Task: estimate the HSE06-D3(BJ) on r2SCAN+rVV10 geometries result for a bilayer of H-MoSTe (S-Mo-Te from the bottom) on H-MoSTe (Te-Mo-S from the bottom) midway between AbA BaB and AbA CbC stacking (stacking sequence read from the bottom up, capital letters denote anions) (remark: not checked against measurements; sensitive to the layer spacing, which this method didn't relax).
Answer: energy relative to AbA BaB stacking 17.00 meV per unit cell